Crystal & Symmetry & System & observed & Functional & Result \\
\hline
Ta2VRu & P4/mmm & - & - & TASK & density of states within about 0.4 eV of the Fermi level 0.506 states/eV per atom \\
NbAl & P4/mmm & - & - & r2SCAN+SOC & density of states within about 0.4 eV of the Fermi level 0.502 states/eV per atom \\
Hf2OsIn3 & P63/mmc & - & - & MS0 & density of states within about 0.4 eV of the Fermi level 0.636 states/eV per atom \\
HfCr2 & Fd-3m & - & - & r2SCAN+rVV10 & density of states within about 0.4 eV of the Fermi level 0.628 states/eV per atom \\
MoWPt2Pd2 & Pmm2 & 1 + 1 superlattice & - & WC & density of states within about 0.4 eV of the Fermi level 0.589 states/eV per atom \\
CoNi & P4/nmm & SL with (m, n) = (4, 4) & CoNi (Fm-3m): ordered moment 1.8 μB (for Co, neutron diffraction) & LDA (VWN) & density of states within about 0.4 eV of the Fermi level 1.333 states/eV per atom; spin polarisation near the Fermi level -53.77 %; largest spin moment on one atom 1.628 μB \\
ordered Zr0.5Ti0.5PtNiCd & P-4m2 & SL with (m, n) = (1, 1) & - & DFT (LDA) & density of states within about 0.4 eV of the Fermi level 0.757 states/eV per atom \\
NbIrSi & Pnma & - & - & TM & density of states within about 0.4 eV of the Fermi level 0.379 states/eV per atom \\